{"compound": "P2Te", "space_group": "P21/m, monoclinic", "method": "r2SCAN+D3(BJ)", "V/N [Å3/atom]": 23.9}
{"compound": "ZrSHCl", "space_group": "R3m", "system": "+2.4% uniaxial strain along [1-100]", "method": "rVV10", "V/N [Å3/atom]": 17.5}